Compound & Space group & System & Theory & Remark & Result \\
\hline
CuZn$_{2}$AlSe$_{4}$ & I$\bar{4}$2m & - & PET-OMat-S (machine-learned potential) & - & lowest optical phonon frequency at Γ (imaginary shown as negative) 65.43 cm-1 \\
Hf$_{3}$ZrS$_{5}$Se$_{3}$ & Cm & (100) in-plane biaxial strain of +1%, no out-of-plane cell relaxation & r2SCAN+D3(BJ) & - & average electron effective mass 0.62 m₀ \\
RuCo$_{3}$Si$_{4}$ & R3 & (0001) biaxial strain, ε = -2% & PBEsol & - & electronic DOS in a window of about ±0.2 eV centered on the Fermi energy 0.570 states/eV per atom; spin polarization near the Fermi level -28.24 %; max. atomic spin moment m$_{s}$ 0.243 μB; strain energy 11.69 meV/atom; average in-plane stress (σ$_{xx}$ + σ$_{yy}$)/2 (tensile > 0) -8.598 GPa \\
AgAl$_{3}$ & Cmmm & in the unit cell of CuAl$_{3}$ & AM05 & - & calculated bandgap 0.0 eV \\
BaSrF4 & P4/nmm & -0.5% biaxial strain in the (001) plane & PBEsol & without LO-TO splitting & highest Γ-point phonon frequency 355 cm-1 \\
NaFeSn2O6 & C2/c & spins alternating (001) planes & HSE06 & - & net magnetization 0.0 μB/atom \\
ZnSnN$_{2}$ (zinc tin nitride) & P$\bar{4}$m2 & - & PBEsol & - & atomic volume 14 Å³/atom \\
MnNi & Amm2 & +3% strain applied along the [010] axis & PBEsol & - & max. atomic spin moment m$_{s}$ 2.110 μB; strain energy 4.973 meV/atom \\
Cd4TeS3 & P-43m & +0.8% uniaxial strain along [111] & PBEsol & - & unit-cell parameter a 6.004 Å; ρ$_{calc}$ 5.168 g cm⁻³; average nearest-neighbor distance 2.577 Å; distance from sulfur to the closest atom in its first coordination shell 2.551 Å; longest center-to-vertex distance in the S coordination polyhedron 2.556 Å; mean ε$_{trans}$ -0.253 % \\
ordered Mg$_{0.5}$Zn$_{0.5}$O & P3m1 & (0001) biaxial strain, ε = -1.5% & LDA & without LO-TO splitting & highest Γ-point phonon frequency 567 cm-1 \\
InScMn2O6 & P-3m1 & - & PBE & - & electronic DOS in a window of about ±0.2 eV centered on the Fermi energy 0.149 states/eV per atom; spin polarization near the Fermi level 9.97 %; max. atomic spin moment m$_{s}$ 3.806 μB \\
gamma-Nb4N3 & I4/mmm & -2.4% biaxial strain in the (001) plane & LDA & - & electronic DOS in a window of about ±0.2 eV centered on the Fermi energy 0.371 states/eV per atom; strain energy 35.17 meV/atom; average in-plane stress (σ$_{xx}$ + σ$_{yy}$)/2 (tensile > 0) -21.29 GPa \\
ZnCdP$_{2}$S$_{6}$ & - & isolated sheet, biaxial in-plane strain ε = -1% & PBE & - & average electron effective mass 0.26 m₀ \\
NaIn$_{3}$ & Pm$\bar{3}$m & - & r2SCAN+D3(BJ) & doubtful & electronic DOS in a window of about ±0.2 eV centered on the Fermi energy 0.462 states/eV per atom; average electron speed at the Fermi level 10.60 10⁵ m/s \\
InGaSe2 & R3m & +3% uniaxial strain along [1-100] & LDA & - & atomic volume 26 Å³/atom \\
SnSi$_{2}$ & I$\bar{4}$m2 & - & r2SCAN & - & incompressibility 73 GPa \\